According to r²SCAN, Ba₂ScIrO₆ in Fm-3m has a DOS within ~0.4 eV of E_F of 0.285 states/eV per atom, a spin polarization ratio near the Fermi energy of -81.14 % and a highest spin magnetic moment among all atomic sites of 0.942 μ_B.
According to HSE06, Ba2Nb5O9 in P4/mmm has a DOS within ~0.4 eV of E_F of 0.114 states/eV per atom.
At the r2SCAN+SOC level, S replacing Se (S_Se) (next to 5 Ag and 1 Te) in Ag₄TeSe₅ in I4/m (1 of 15 replaced) shows a DOS within ~0.4 eV of E_F of 0.460 states/eV per atom.
According to r2SCAN+SOC, Ba₅CaMg₄ in P4/mmm has a DOS within ~0.4 eV of E_F of 1.025 states/eV per atom.